[r2SCAN] HgIn4P4S (R3m): hole conductivity effective mass (directional harmonic mean) = 0.175 m_0
[r2SCAN] Ba2H3I (P-3m1): frequency of the lowest Γ-point optical mode (negative values denote imaginary frequencies) = 65.10 cm⁻¹, mean clamped-ion dielectric constant = 4.163, directionally averaged long-wavelength refractive index = 2.040, birefringence Δn (n_e − n_o) = -0.047
[SevenNet-l3i5 (machine-learned potential)] FeNiP (P-62m): frequency of the lowest Γ-point optical mode (negative values denote imaginary frequencies) = 59.20 cm⁻¹
[PBEsol] Mg4ZnCdSe6 (P1): cell volume per atom = 25.8 Å^3/atom
[rVV10] Be2F3I (Cm): cell volume per atom = 18.9 Å^3/atom
[PET-OMat-S+D3(BJ) (machine-learned potential)] PbSi7C8 (R3m): E_f = 0.03 eV atom⁻¹
[HSE06] NaMg2AlS4 (I-42m): calculated band gap = 4.46 eV
[HSE06] Pb3SeTe2 (Immm): calculated band gap = 0.97 eV